DFT results

At the r2SCAN level, orthorhombic Ga₂TiZr₃ [Fmm2, orthorhombic] shows a DOS near EF (about ±0.2 eV) of 0.929 states/eV per atom, an unscreened plasma energy averaged over polarisation directions of 3.419 eV and a mean ρ0 × λ over crystal directions of 14.59 10⁻¹⁶ Ω m².